Q: What does PBEsol+D3(BJ) give for Cs2AlF5 (dicesium pentafluoroaluminate) (space group P4/mmm)?
A: The Debye temperature Θ_D from the average sound velocity is 272.8 K.

Task: estimate the LDA result for hcp aluminium (space group P63/mmc) (remark: without LO-TO splitting).
Answer: highest optical phonon frequency at Γ 319 cm⁻¹

Q: What does PBEsol give for Sc2O2Se (space group P-3m1)?
A: The effective mass of electrons is 0.74 m₀.

Q: What does PBEsol give for half-Heusler HfPdSn (remark: without LO-TO splitting)?
A: The highest optical phonon frequency at Γ is 192 cm⁻¹.